LiZrRhGe (F-43m); PET-OMAD-S (machine-learned potential); formation energy: -0.76 eV per atom
WRu2Cu (P4/mmm); mBEEF; formation energy: 0.23 eV per atom